| crystal | space group | case | functional | remark | result |
|---|---|---|---|---|---|
| GeSi5C6 | P31m | +1% (10-10) biaxial strain | GFN1-xTB (tight binding) | - | electron effective mass m* 0.52 m_e |
| Mn3Ru3Ge2 | Amm2 | lattice fixed to that of Mn3Co3Ge2 | PW91 | - | net magnetic moment μ 0.76 μB per atom |
| TiSnO4 | Cmmm | - | DFT-PBE | without LO-TO splitting | ω_max(Γ) 735 cm⁻¹ |
| Zr2CSn MAX phase | - | - | revPBE | - | mean atomic volume 18.4 Å³/atom |
| ZrTa3WC5 | Cm | -0.75% (010) biaxial strain | DFT-PBEsol | - | cell length a 10.39 Å; cell parameter along the b axis 3.167 Å; cell parameter along the c axis 7.679 Å; theoretical density 13.26 g/cm^3; average nearest-neighbour interatomic distance 2.192 Å; distance from carbon to the closest atom in its first coordination shell 2.161 Å |
| NaAgMnO2 | Cccm | - | PBE+U | - | net magnetic moment μ 0.00 μB per atom |
| MgNiZn | Imma | under 6 GPa pressure | DFT-PBE | - | average DOS within approximately ±0.2 eV of the Fermi level 0.421 states/eV per atom |
| IrSe2 | P-3m1 | - | PBE+D3(BJ) | - | softest optical mode frequency at q = 0 (negative if unstable) 154.6 cm⁻¹ |